First-principles data

An In_Sc× center in monoclinic Sc2In3GaN6 (C2/m, No. 12) (36-atom cell, from the pure elements) was studied in r2SCAN, where its ΔEf equals 4.30 eV.
Within OFR2, tetragonal CrNi2Rh (P4/mmm, No. 123) is found to have a DOS within ~0.4 eV of EF of 1.199 states/eV per atom, a spin polarisation near the Fermi level of 48.73 % and a maximum site-projected spin moment of 2.184 Bohr magnetons.
A 2D slab of monoclinic ordered WS1.5Te0.5 (P2/m, No. 10) (2 layers) was studied in TASK, where its harmonic average of the effective mass of holes over crystal directions equals 1.744 m0.
Within HSE06, a neutral Ag vacancy (site 2 of 2) in PdAg2 (Pnma) (36-atom cell) is found to have a DOS within ~0.4 eV of EF of 0.259 states/eV per atom.
NbMn2 Laves phase was studied in HSE06, where its calculated band gap Eg equals 0.00 eV.
the (11-20) trigonal V2SnO6 surface (P-31m, No. 162) (9.7 Å film) was studied in PBEsol+DMFT, where its calculated band gap Eg equals 0.00 eV.
Within HSE06, the (100) surface of Ca2MoN3 (P-1) (9.8 Å film) is found to have a surface energy γ of 1.03 J m-2.
Within r2SCAN+rVV10, monoclinic ordered BeZn0.5Cd0.5Si2P4 (C2, No. 5) (remark: doubtful: it includes the strain energy of another functional's geometry) is found to have an excess enthalpy over a mechanical mixture of Ama2 BeZnSi2P4 and Ama2 BeCdSi2P4 of -0.252 meV atom⁻¹.
Within HSE06, a Fe_Ag center in wurtz-stannite Ag2CdGeS4 (1 in 8) (remark: doubtful: it includes the strain energy of another functional's geometry) is found to have an energy of substitution of 0.14 eV.
orthorhombic Ba3SiCl2 (Immm, No. 71) was studied in PET-OMAD-S+D3(BJ) (machine-learned potential), where its lowest q = 0 optical phonon frequency ν_opt (minus sign if imaginary) equals 60.62 cm⁻¹.
the (10-11) rhombohedral MgCrO3 surface (R-3, No. 148) (8.2 Å film) was studied in HSEsol (remark: doubtful: it includes the strain energy of another functional's geometry), where its surface energy γ equals 1.09 J m-2.
When undoped GeSe2 (amorphous) is measured, the optical gap is 2.25 eV. A Nb_Ge center in tetragonal GeSe2 (I-42d, No. 122) (1 in 10) was studied in mTASK, where its calculated largest eigenvalue gap in the neighborhood of the Fermi level equals 1.238 eV and its calculated E_LUMO − E_HOMO equals 1.238 eV.
A Rh_Fe× center in tetragonal BaFeRhP2 (I-4m2, No. 119) (25-atom cell) was studied in HSE06, where its DOS within ~0.4 eV of EF equals 0.317 states/eV per atom.
Within r2SCAN+rVV10, a W_Se× center (next to 2 Mo and 1 W) in orthorhombic ordered W0.25Mo0.75SeTe (Pmm2, No. 25) (24-atom cell, from the pure elements) is found to have a ΔEf of 5.80 eV.
Within r2SCAN, a Ge_Sn center (12-fold site) in rhombohedral Mn3Sn2Se2 (R-3m, No. 166) (1 in 8) (remark: doubtful: it includes the strain energy of another functional's geometry) is found to have an energy of substitution of 0.44 eV.
Within r2SCAN, the (100) tetragonal SrIrCoSi2 surface (I-4m2, No. 119) (4.0 Å film) is found to have a surface energy γ of 1.70 J m-2.